{"formula": "In₃Ni₂Zr₃", "sg": "P-62m, no. 189", "xc": "r²SCAN", "N(E_F) [per eV per atom]": 0.65}
{"formula": "NiCoMg₂Ge₂", "sg": "Ibam, no. 72", "xc": "r²SCAN", "N(E_F) [per eV per atom]": 0.44}
{"formula": "Co2Ni4Cu", "sg": "R-3m", "xc": "r²SCAN", "N(E_F) [per eV per atom]": 0.91}
{"formula": "AgMg₃Sr₄", "sg": "P4/mmm, no. 123", "xc": "r²SCAN", "N(E_F) [per eV per atom]": 0.81}